First-principles data

Cs3TlK4S4 (Pm) by HSE06 (remark: doubtful: it includes the strain energy of another functional's geometry) => energy of formation -1.00 eV per atom
SrInAlGe2 (P3m1), Sn-for-Al substitution, 1 of 9 replaced by MACE-MPA-0 (machine-learned potential) => substitution energy 0.35 eV
LaPtAuGa2 (P4/nmm) by r2SCAN => computed band gap 0.00 eV
Pd8Au (I4/mmm), (100) surface, 8.3 Å thin film by EAM (force field) => surface energy 1.71 J/m²
tavorite-type LiPVO4F, Mo-for-vanadium substitution (site 1 of 2), Mo doping level: 16.7% by PBEsol => density of states within about 0.4 eV of the Fermi level 0.361 states/eV per atom, spin polarisation near the Fermi level 100 %, net spin moment of the cell 13 μB
Ta3W3B4 (C2), neutral missing B atom (site 2 of 3), supercell size: 30 atoms by r2SCAN => density of states within about 0.4 eV of the Fermi level 0.281 states/eV per atom
LaZrNbN3 (P21/m) by PBEsol => density of states within about 0.4 eV of the Fermi level 0.341 states/eV per atom, shear modulus (Hill average) 121.9 GPa, Young's modulus (Hill average) 309.4 GPa, Poisson's ratio (Hill average) 0.269, longitudinal speed of sound in a polycrystal 7.067 km/s, transverse speed of sound in a polycrystal 3.974 km/s
Rb4Zn2PbSn (Amm2), neutral Sn self-interstitial, supercell size: 32 atoms by PBEsol => largest shift of a host atom 1.114 Å
FrRb2TaTe4 (I-42m), neutral missing Rb atom, 32-atom cell, μ_i = μ_i(pure element) by PET-MAD-S 1.6 (machine-learned potential) => defect formation energy 2.32 eV
YBO2Se (Cmc21), (100) surface, 8.4 Å thin film by r2SCAN => surface energy 0.48 J/m²
PdNi2P, (010)-oriented slab, roughly 8 angstroms thick, using the ordered phase's crystallographic axes, outermost palladium atoms replaced by lithium by PBEsol => density of states within about 0.2 eV of the Fermi level 0.484 states/eV per atom
AgCuAl2Se4 (I-42m), (100) surface, 8.4 Å thin film by HISS+SOC => electron affinity 4.68 eV
WPd5Cu4 (P4/mmm), (110) surface, 5.9 Å film by HISS (remark: doubtful: it includes the strain energy of another functional's geometry) => surface energy 1.67 J/m²
Zn2Cd2S3Se (Pmm2) by LDA => volume 22.3 Å³ per atom
Mg2STe (I-42d), (110) surface, 10.7 Å thin film by TPSS => computed band gap 2.71 eV
MgPb3SnS5 (R3m) by r2SCAN => lattice constant a 4.078 Å, lattice constant c 50.80 Å, density 6.297 g/cm³, mean distance to the nearest neighbour 2.866 Å, shortest distance between two atoms 2.717 Å
rock-salt AgF (Fm-3m), (001) surface, 9.8 Å film by PBEsol (remark: doubtful: the gap is so narrow that the bands may be crossed or inverted) => computed band gap 0.06 eV [observed: bulk AgF (Fm-3m): band gap 2.8 eV]
Cd4ZnSe4S (P1) by r2SCAN => hole mass (harmonic mean over directions) 0.263 m_e, energy of mixing from Cd4ZnS5 and Cd4ZnSe5 in the I-4 structure 2.015 meV/atom
La3PdGa3Ge2 (P-62m), (10-10) surface, 12.5 Å film by PBEsol => computed band gap 0.00 eV
SnSi9 (I-4), neutral missing Sn atom, Sn-rich limit, 40-atom supercell by MACE-MPA-0 (machine-learned potential) => defect formation energy 2.47 eV
Hf2Zr2VS10 (C2/m), neutral Hf-on-Zr antisite, 30-atom cell by HSE06+D3(BJ) => net spin moment of the cell 2 μB, largest spin moment on one atom 1.097 μB
In3GaO6 (R-3), Ge-for-Ga substitution (site 2 of 2), 1 of 4 replaced by BLYP+U => computed widest gap near the Fermi level 0.917 eV, computed gap between filled and empty levels 0.000 eV
ZnSe (zinc(II) selenide) (Pmmn), (100) surface, 8.0 Å thin film by PET-OMat-S+D3(BJ) (machine-learned potential) => surface energy 0.46 J/m² [observed: ZnSe (F-43m): surface energy 0.6 J/m² ((110) face, fracture energy, fracture experiments)]
TiPtNiZn (I-4m2), (100) surface, 7.6 Å thin film by WC (remark: doubtful: it includes the strain energy of another functional's geometry) => surface energy 2.41 J/m²
Cu4AlGa3O8 (C2/m) by PBEsol => mean electron mass 0.51 electron masses
Cd7HgS6Te2 (P3m1), neutral S vacancy (site 6 of 6), 48-atom cell, from the pure elements by PET-OMat-S (machine-learned potential) => defect formation energy 1.99 eV
KNa2PO3S (Cm), Cl-for-S substitution, 1 of 4 replaced by PBEsol => net spin moment of the cell 1 μB, largest spin moment on one atom 0.139 μB
Ni4Cu3In3 (P-3m1), Zn-for-Cu substitution (6-fold site), 1 of 9 replaced by PBEsol => substitution energy -0.57 eV
MoNiCu (P-6m2), (11-20) surface, 10.2 Å film by HISS (remark: doubtful: it includes the strain energy of another functional's geometry) => surface energy 2.73 J/m²
V2Mo3Cr4 (P-3m1), (10-10) surface, 14.5 Å thin film by HSEsol => computed band gap 0.00 eV
RuCo3Ge3Si (R3), neutral antisite Si on the Ru sublattice, supercell size: 32 atoms by PBEsol+DMFT => largest lasting moment of a d shell in the paramagnet 0.255 μB, largest instantaneous moment of a d shell 1.429 μB
Ti5In3 (P63/mcm), Ga-for-In substitution, 1 of 12 replaced by PBEsol => density of states within about 0.4 eV of the Fermi level 1.183 states/eV per atom